ordered YIn$_{0.5}$Al$_{0.5}$O$_3$ (No. 146) | DFT (r2SCAN) | enthalpy of mixing ΔH$_{mix}$ from the R3 end members Y$_3$AlO$_6$ and In$_3$AlO$_6$ -28.25 meV/atom